Compound  Case  Method  Remark  Transition level above valence band of In0.5Ga0.5As (0/-1) [eV]
V_As + 2H defect close to the interface of Al2O3 on In0.5Ga0.5As(001) with cation termination  2.0 Å below interface 1 on the In0.5Ga0.5As side, top Al2O3/cation-terminated In0.5Ga0.5As(001) interface  HISS  one site in one model; a metastable level in HSE06; includes a wider rearrangement of the stack; the same calculation in HSE06 missed its lab check  0.73